formula  system  theory  remark  Ti 2p3/2 binding energy shift relative to the substrate peak [eV]  Ti 2p3/2 BE shift from the substrate line (initial-state part only) [eV]  core-hole screening contribution to the Ti 2p3/2 BE shift relative to the substrate signal [eV]
TiN(111) with a complete O monolayer at the would-be N positions and 1/3 ML of H bound to O  surface Ti atom (bonded to 3 O, and to O and C of the adsorbate; 0.7 Å above the adsorbate-free surface's top heavy atom) beside intact adsorbed hexafluoroacetylacetone (enol), at a coverage of 1.08/nm²  r²SCAN ΔSCF on r²SCAN+rVV10 geometries  its lab check passed, but had no case like this; an idealized termination; a bond of the surface opens  0.82  0.41  0.41